{"formula": "(110) tetragonal niobium monophosphide surface", "sg": "I41md, no. 109", "case": "3.5 Å thin film", "xc": "DFT-HSE06", "workfunction [eV]": 4.09}
{"formula": "tetragonal ZrSi5N8", "sg": "I-4, no. 82", "case": "neutral point defect V_{N} (next to 3 Si), 28-atom supercell, referenced to the pure elements", "xc": "DFT-r2SCAN", "formation energy [eV]": 5.22}